With DFT (r2SCAN), we obtain for the (11-20) surface of V3Mo2 (R-3m) (4.2 Å film) a work function of 4.54 eV.
With DFT (PBEsol), we obtain for a (10$\bar{1}$0) surface slab of Pt (about 10 Å thick, with Ir for the outermost Pt) (remark: doubtful) a density of states within about 0.2 eV of the Fermi level of 1.375 states/eV per atom.
Calculations on monoclinic ordered Hf$_{0.5}$Ti$_{0.5}$S$_{0.5}$Se$_{1.5}$ (Pm) with HSE06+D3(BJ) yield a calculated smallest direct gap of 0.760 eV.
With DFT (r2SCAN), we obtain for tetragonal SnRh$_6$Mo (P4/mmm) a density of states within about 0.4 eV of the Fermi level of 0.671 states/eV per atom.
Calculations on La2Ir3Ga (R-3m) with DFT (r2SCAN) yield a lattice constant a of 5.708 Å and a lattice constant c of 12.22 Å.
Calculations on orthorhombic Bi$_2$Te$_3$ (Pnma) with rev-vdW-DF2 yield an energy of formation of -0.17 eV/atom. In the lab, Bi2Te3 (R-3m) shows a formation enthalpy of -78.24 kJ/mol (298 K).
With sX-LDA, we obtain for hexagonal BiSrNa (P$\bar{6}$2m) a mean electron mass of 0.05 m_e.
With DFT (PBEsol), we obtain for chlorine on the fluorine site (Cl$_{\mathrm{F}}$) in a sheet of AcFBrI (1 in 9) a substitution energy of 3.08 eV.
With PET-OMat-S (machine-learned potential), we obtain for the (001) surface of Fe2Pt2Ni3 (I4/mmm) (12.4 Å film) a surface energy of 2.52 J/m2.
With DFT (r2SCAN), we obtain for calcium on the rubidium site (Ca$_{\mathrm{Rb}}$) in orthorhombic MgRb$_2$CsBr$_5$ (Immm) (1 in 8) (remark: doubtful) a substitution energy of 1.58 eV.
Calculations on triclinic LiRbH$_2$BrCl$_3$ (P1) with hybrid DFT (HSE06) yield a volume of 25.6 Å³/atom.
Calculations on B20 CoSi with DFT (r2SCAN) yield a lattice constant a of 4.383 Å, a density of 6.864 g/cm³, a mean distance to the nearest neighbour of 2.293 Å and a mean distance from Si to its 13 nearest neighbours of 2.516 Å. Experiment gives it a = 4.447 Å (FeSi type (B20), X-ray diffraction) and a density of 6.56 g/cm³ (300 K).
Calculations on tetragonal Al$_2$Rh$_3$Mo(110) surface (P4/mmm) (8.1 Å film) with DFT (r2SCAN) yield a mean distance to the nearest neighbour of 2.524 Å, a distance between the film's outermost nuclei of 6.401 Å and a shortest distance between two atoms of 2.460 Å.
Calculations on neutral antisite tin on the magnesium sublattice (Sn$_{\mathrm{Mg}}$) (13-fold site) in hexagonal Sn$_2$CoMg$_6$ (P$\bar{6}$2m) (27-atom cell) with PBEsol+DMFT yield a largest lasting moment of a d shell in the paramagnet of 0.329 μB and a largest instantaneous moment of a d shell of 1.421 μB.
Calculations on the neutral oxygen vacancy (V$_{\mathrm{O}}$) (site 6 of 8) in monoclinic Ti$_3$NbO$_8$ (Cm) (36-atom cell) with hybrid DFT (HSE06) yield a density of states within about 0.4 eV of the Fermi level of 0.290 states/eV per atom.
Calculations on trigonal ordered Ga$_{0.5}$Al$_{0.5}$P$_{0.5}$As$_{0.5}$(11$\bar{2}$0) surface (P3m1) (3.9 Å film) with DFT (PBEsol) yield a surface energy of 0.66 J/m2.